PBEsol, harmonic run on RuOsSi2 (Fm-3m), element: Ru finished: one-dimensional root mean square displacement of ruthenium atoms at 298 K (PBEsol) = 0.052 Å